{"formula": "CsRbAgBi", "sg": "Ama2, no. 40", "xc": "DFT (PBEsol)", "lowest optical phonon at the zone centre (negative if imaginary) [cm⁻¹]": 16.99}
{"formula": "Ac2SeTeBr2", "sg": "P-3m1, no. 164", "xc": "SevenNet-l3i5 (machine-learned potential)", "lowest optical phonon at the zone centre (negative if imaginary) [cm⁻¹]": -35.11}
{"formula": "Hf3Zr2RuN6", "sg": "P3m1, no. 156", "xc": "DFT (PBEsol)", "lowest optical phonon at the zone centre (negative if imaginary) [cm⁻¹]": -179.0}
{"formula": "TiSi", "sg": "Cmmm, no. 65", "xc": "SG4", "lowest optical phonon at the zone centre (negative if imaginary) [cm⁻¹]": 157.0}
{"formula": "NbCu3Al2", "sg": "P63/mmc, no. 194", "xc": "DFT (PBEsol)", "lowest optical phonon at the zone centre (negative if imaginary) [cm⁻¹]": 60.77}
{"formula": "Ta2CoAl3", "sg": "P63/mmc, no. 194", "xc": "MACE-MPA-0 (machine-learned potential)", "lowest optical phonon at the zone centre (negative if imaginary) [cm⁻¹]": 89.31}
{"formula": "Ba3CdO4", "sg": "Cmmm, no. 65", "xc": "MACE-MPA-0 (machine-learned potential)", "lowest optical phonon at the zone centre (negative if imaginary) [cm⁻¹]": -108.8}
{"formula": "BaSrLaRuO6", "sg": "F-43m", "xc": "HSE06 hybrid DFT", "remark": "not the ground state", "lowest optical phonon at the zone centre (negative if imaginary) [cm⁻¹]": -154.4}